DFT results

compound & symmetry & system & functional & remark & result \\
\hline
Sc2GaAl2N5 & R3m & Hg substituting for Al (site 2 of 2), 1 in 8 & r²SCAN & - & lattice constant a 3.064 Å; lattice constant c 36.98 Å; mean distance from the doped site to its 6 nearest neighbours 2.267 Å; change in volume per atom 2.959 % \\
TaTi2Si3 & P2/m & - & r²SCAN & - & formation energy -0.43 eV per atom \\
Cs2UI2Br4 & I4/mmm & - & AM05+U+SOC & doubtful & mean electron effective mass 6.70 electron masses \\
caesium nickel bromide(11-20) surface & P6_3/mmc & d_slab = 11.1 Å & HSE & - & electron affinity 3.61 eV \\
ordered WGe0.5Si1.5(100) surface & P2_1/m & d_slab = 9.1 Å & HSE & doubtful: it includes the strain energy of another functional's geometry & surface energy 2.57 J/m² \\
PtPd3 & P-6m2 & Au substituting for Pt, 25% Au & r2SCAN+SOC & - & density of states within about 0.4 eV of the Fermi level 1.566 states/eV per atom \\
W3Se2Te4 & P-6m2 & P substituting for Te (site 1 of 2), 1 in 16 & r2SCAN+rVV10 & doubtful: the moment doesn't fit the electron count, so bands are partly filled on this k-mesh & net spin moment of the cell 0.625 μB; largest spin moment on one atom 0.091 μB \\
Sr3HfNb2O9 & P4/mmm & neutral Sr vacancy (site 1 of 2), 30-atom cell, from the pure elements & r2SCAN-L & doubtful: it includes the strain energy of another functional's geometry & formation energy 2.42 eV \\
La2PoH4 & R-3m & neutral Cu at an interstitial site (Cu_i), 49 atoms per supercell & HSE & - & theoretical widest gap near the Fermi level 1.781 eV; theoretical gap between filled and empty levels 0.000 eV \\
Ga4PAsSb2 & R3m & neutral vacant P site (VP), 32 atoms per supercell & r²SCAN & - & mean outward shift of the defect site's first shell of neighbours -0.589 Å; largest shift of a host atom 2.294 Å \\
Zr3Au2Al & Fd-3m & Mo substituting for Zr, 1 in 12 & AM05 & doubtful: it includes the strain energy of another functional's geometry & substitution energy 1.43 eV \\
Sb2AsS2 & C2/m & Au at the Sb position (AuSb) (3-fold site), site fraction 1/12 & rVV10 & - & substitution energy 1.51 eV \\
Ti3Ga2N & P4132 & neutral N vacancy, 24-atom cell & r2SCAN+SOC & - & density of states within about 0.4 eV of the Fermi level 0.769 states/eV per atom \\
antifluorite dilithium oxide(311) surface & - & d_slab = 18.0 Å & DFT-LDA & - & ionization potential 4.56 eV \\
strontium dithionate & R3 & 2D form, layer count 2 & rVV10 & - & electron affinity 3.02 eV \\
RbKPt2O4 & Amm2 & - & MACE-MPA-0 (machine-learned potential) & - & volume 20.8 Å³ per atom \\
IrCu & C2/m & - & r²SCAN & - & lattice constant a 13.61 Å; lattice constant b 2.694 Å; lattice constant c 4.529 Å; density 16.20 g/cm³; mean distance to the nearest neighbour 2.551 Å; β of the conventional cell 108.6 ° \\
Ga3N2P(100) surface & Imm2 & d_slab = 5.1 Å & r2SCAN+D3(BJ) & - & surface energy 1.46 J/m² \\
SnGe2STe2 & P3m1 & - & r²SCAN & - & lattice constant a 4.150 Å; lattice constant c 11.00 Å \\
YTi2Pd9 & P4/mmm & Cu at the Pd position (CuPd) (site 4 of 4), site fraction 1/18 & GGA-PBEsol & - & substitution energy 0.70 eV \\
TiCo2Al2 & I4mm & - & r²SCAN & - & lattice constant a 2.805 Å; lattice constant c 15.95 Å; density 5.814 g/cm³; mean distance to the nearest neighbour 2.469 Å; shortest distance between two atoms 2.448 Å \\
TaW3SSe7 & P3m1 & neutral antisite Ta on the W sublattice (TaW) (site 1 of 3), 36 atoms per supercell & r2SCAN+rVV10 & - & mean outward shift of the defect site's first shell of neighbours 0.031 Å; largest shift of a host atom 0.036 Å \\
Ca3Cu2Al7(100) surface & C2/m & d_slab = 4.5 Å & GGA-PBEsol & - & work function 3.75 eV \\
Bi3SbS2Te4 & Pm & - & rVV10 & - & formation energy -0.26 eV per atom \\